r²SCAN run on CoNi₂B₂ in C2/m finished: ρ = 7.92 g/cc, E_compound − E_competing phases = 17 meV/atom, crystal binding energy relative to isolated atoms = 5.55 eV atom⁻¹, Fermi-level density of states = 0.42 per eV per atom
PBEsol run on Zn₂SiO₄ in I4̄2d finished: ρ = 4.67 g/cc, E_compound − E_competing phases = 15 meV/atom [measured: Zn2SiO4 (willemite, R-3): density = 4 g/cm³ (specific gravity of mineral)]
r2SCAN+rVV10 run on FeScAlCrTe6 in P-31c finished: ρ = 5.98 g/cc, E_compound − E_competing phases = 109 meV/atom, crystal binding energy relative to isolated atoms = 3.69 eV atom⁻¹, Fermi-level density of states = 0.15 per eV per atom
r²SCAN run on PtAlNbO₆ in P2/m finished: ρ = 7.36 g/cc, E_compound − E_competing phases = 20 meV/atom, crystal binding energy relative to isolated atoms = 5.89 eV atom⁻¹
r²SCAN run on Ga₂WN₄ in P4₁22 finished: ρ = 8.26 g/cc, E_compound − E_competing phases = 276 meV/atom, crystal binding energy relative to isolated atoms = 4.99 eV atom⁻¹
r2SCAN+rVV10 run on BiAl₃O₆ in P3̄1m finished: ρ = 5.58 g/cc, E_compound − E_competing phases = 162 meV/atom, crystal binding energy relative to isolated atoms = 5.80 eV atom⁻¹
r2SCAN+rVV10 run on Y₂BiO₅ in P2₁ finished: ρ = 6.71 g/cc, E_compound − E_competing phases = 54 meV/atom, crystal binding energy relative to isolated atoms = 6.06 eV atom⁻¹
r2SCAN+rVV10 run on Ru(SCN)2 in C2/m finished: ρ = 3.39 g/cc, E_compound − E_competing phases = 446 meV/atom, crystal binding energy relative to isolated atoms = 5.28 eV atom⁻¹
r²SCAN run on Nb₅N₄ in P31m finished: ρ = 8.22 g/cc, E_compound − E_competing phases = 65 meV/atom, crystal binding energy relative to isolated atoms = 6.88 eV atom⁻¹, Fermi-level density of states = 0.48 per eV per atom
r²SCAN run on SrFeAlGe₂ in P3m1 finished: ρ = 4.67 g/cc, E_compound − E_competing phases = 167 meV/atom, crystal binding energy relative to isolated atoms = 3.84 eV atom⁻¹
PBEsol run on BaNiSi₂O₆ in I4/mmm finished: ρ = 4.30 g/cc, E_compound − E_competing phases = 39 meV/atom
r²SCAN run on CaTi(BO₃)₂ in R3̄ finished: ρ = 3.27 g/cc, E_compound − E_competing phases = 7 meV/atom, crystal binding energy relative to isolated atoms = 6.66 eV atom⁻¹
r²SCAN run on cubic perovskite BaBiO₃ finished: ρ = 7.85 g/cc, E_compound − E_competing phases = 27 meV/atom, crystal binding energy relative to isolated atoms = 4.54 eV atom⁻¹, Fermi-level density of states = 0.16 per eV per atom [measured: BaBiO3 (orthorhombic): density = 7.88 g/cm³]
r2SCAN+rVV10 run on B2O2S in P21 finished: ρ = 1.96 g/cc, E_compound − E_competing phases = 26 meV/atom, crystal binding energy relative to isolated atoms = 6.13 eV atom⁻¹
HSE06 run on CuBe4O5 in Imma finished: ρ = 4.01 g/cc, E_compound − E_competing phases = 42 meV/atom
r2SCAN+U run on CoHf₂O₅ in Cmc2₁ finished: ρ = 9.00 g/cc, E_compound − E_competing phases = 25 meV/atom
r²SCAN run on Cu2ZrRuO6 in P2/m finished: ρ = 5.76 g/cc, E_compound − E_competing phases = 163 meV/atom, crystal binding energy relative to isolated atoms = 5.31 eV atom⁻¹, Fermi-level density of states = 0.35 per eV per atom
r²SCAN run on ZrIrBi in F4̄3m finished: ρ = 12.23 g/cc, E_compound − E_competing phases = -140 meV/atom, crystal binding energy relative to isolated atoms = 5.82 eV atom⁻¹
r2SCAN+rVV10 run on LuScCl₄ in P3̄m1 finished: ρ = 4.33 g/cc, E_compound − E_competing phases = 51 meV/atom, crystal binding energy relative to isolated atoms = 4.59 eV atom⁻¹
r²SCAN run on GdIrO₃ in P2₁/c finished: ρ = 9.92 g/cc, crystal binding energy relative to isolated atoms = 6.10 eV atom⁻¹
r2SCAN+rVV10 run on CoGa2VTe6 in R-3m finished: ρ = 6.21 g/cc, crystal binding energy relative to isolated atoms = 3.43 eV atom⁻¹, Fermi-level density of states = 0.385 per eV per atom
r²SCAN run on Sc₄NbB₄O₃ in P3̄m1 finished: ρ = 4.89 g/cc, E_compound − E_competing phases = 36 meV/atom, crystal binding energy relative to isolated atoms = 6.71 eV atom⁻¹, Fermi-level density of states = 0.26 per eV per atom
r2SCAN+U run on Cu₃VO₅ in P4/nmm finished: ρ = 4.50 g/cc, E_compound − E_competing phases = 143 meV/atom, Fermi-level density of states = 0.45 per eV per atom
r2SCAN+rVV10 run on BiSb₂S₅ in C2/m finished: ρ = 4.99 g/cc, E_compound − E_competing phases = 58 meV/atom, crystal binding energy relative to isolated atoms = 3.22 eV atom⁻¹